| Compound | Space group | System | Method | Remark | Result |
|---|---|---|---|---|---|
| IrCoLa₂O₆ | #14 | - | r2SCAN+U | - | maximum local moment m_max 2.60 Bohr magnetons; magnetization 0.37 T; ferromagnetic stabilization energy relative to the lowest competing magnetic order 6 meV per magnetic atom |
| SnZn₂SbAsTe | #156 | - | r2SCAN+rVV10 | - | density 5.64 g/cm³; signed distance to the hull of all other phases (positive above) 66 meV per atom; cohesive energy 2.75 eV/atom; DOS(E_F) 0.13 per eV per atom |
| CdPt | #123 | - | r2SCAN | - | density 15.00 g/cm³; cohesive energy 3.78 eV/atom; DOS(E_F) 0.255 per eV per atom |
| FeOBr (iron(III) oxybromide) | #29 | - | r2SCAN+U+rVV10 | - | net magnetization 0.0 Bohr magnetons per atom |
| WHfN₃ | #62 | - | PBEsol | - | shear modulus 125.5 GPa; Young modulus 330 GPa |
| NbFeNiAs | Cmcm | - | r2SCAN+rVV10 | the magnetic order is undecided | maximum local moment m_max 2.85 Bohr magnetons; magnetization 0.00 T; magnitude of the spin polarization at the Fermi level 0.00 %; ferromagnetic stabilization energy relative to the lowest competing magnetic order -2 meV per magnetic atom |
| AlLi₄BO₂N₂ | #59 | - | HSE06 | - | calculated minimum vertical gap between the valence and conduction bands 5.04 eV |
| Bi₂Ta₂O | #1 | - | r2SCAN+rVV10 | - | density 11.41 g/cm³; signed distance to the hull of all other phases (positive above) 79 meV per atom; cohesive energy 5.74 eV/atom; DOS(E_F) 0.46 per eV per atom |
| Ra₂Sb₂Te₃ (011̄2) surface | #166 | - | r2SCAN+rVV10 | - | work function 3.8 eV |
| Sn₂CoO₂F₃ | #14 | - | r2SCAN+U+rVV10 | - | density 5.65 g/cm³; signed distance to the hull of all other phases (positive above) 47 meV per atom |
| YBeBO₅H₂ | #4 | - | r2SCAN+rVV10 | - | bulk modulus B 87 GPa |
| Ti₂SrH₆ | #2 | - | r2SCAN+rVV10 | - | net magnetization 0.0 Bohr magnetons per atom |
| RuFe₃Lu₂ | #194 | - | r2SCAN | - | net magnetization 1.1 Bohr magnetons per atom |
| Ga₇Ta | #123 | - | the learned potential PET-MAD, at its own relaxed structure and not DFT's | - | MLIP-relaxed volume 18.75 A^3/atom; ML-potential energy of formation for structures optimised with the same potential -0.045 eV/atom; MLIP energy above competing phases (MLIP-relaxed structures) 74 meV per atom |
| Ga₂BeGeN₄ | #82 | - | r2SCAN | - | formation energy per atom -0.7 eV/atom |
| Nb₂MgSi | #12 | - | r2SCAN | - | volume 18 A^3/atom |
| Cu₃YO₃ | #13 | - | r2SCAN | - | calculated minimum vertical gap between the valence and conduction bands 0.54 eV |
| NbN₂ (niobium dinitride) | #64 | - | r2SCAN | - | net magnetization 0.0 Bohr magnetons per atom |
| Pd₆LaSi₃ | #123 | - | r2SCAN | - | formation energy per atom -0.6 eV/atom |
| V₈Fe₁₃Mg₃O₃₂ | #12 | - | r2SCANh | the magnetic order is undecided | maximum local moment m_max 3.72 Bohr magnetons; magnetization 0.00 T |
| Bi₂ZnAgNi | #1 | - | r2SCAN+rVV10 | - | volume 22 A^3/atom |
| Ag2Be2SnS5 | P1 | - | r2SCAN+rVV10 | - | formation energy per atom -0.6 eV/atom |
| ordered Cs₀.₅Li₀.₅Sn (100) surface | #227 | - | r2SCAN | - | ionization energy 2.4 eV |
| SiI₄ (tetraiodosilane) | #121 | (101)-oriented surface | r2SCAN | - | ionization energy 6.5 eV |
| Nb₂Ta₉MnS₆ | #28 | double counting: fixed, bands: pbesol, kelvin: 600 | PBEsol+DMFT at 600 K with a fixed double counting | - | relative DMFT spectral weight of the magnetic ions at the poorer gap edge (taken as 0 for no gap or a gap set by a wide band) 0.00 % |
| Mo₃Ti | #225 | - | r2SCAN | - | net magnetization 0.0 Bohr magnetons per atom |
| Mg7ZnCo8N8 | P-4m2 | - | r2SCAN | - | maximum local moment m_max 1.41 Bohr magnetons; magnetization 0.00 T; magnitude of the spin polarization at the Fermi level 0.00 %; ferromagnetic stabilization energy relative to the lowest competing magnetic order -93 meV per magnetic atom |
| Cs9(CN)2I7 | C2/m | - | SCAN | - | density 4.26 g/cm³ |
| Sn₂Ru₄TaLu (110) surface | #141 | - | r2SCAN | - | work function 4.2 eV |
| Au₃MoP₂ | #8 | - | r2SCAN+rVV10 | - | formation energy per atom -0.2 eV/atom |
| Re₂Mo₂H₃ (110) surface | #55 | - | PBEsol | - | surface formation energy 2.8 J/m² |
| Pb₂Cs₂O₃ | #199 | - | r2SCAN+rVV10 | - | net magnetization 0.0 Bohr magnetons per atom |